Calculated properties

Cd$_{2}$SnO$_{4}$ (cadmium orthostannate) (space group Pbam), +1.5% [001] uniaxial strain by HSE06 → calculated E$_{g}$ (direct) 2.095 eV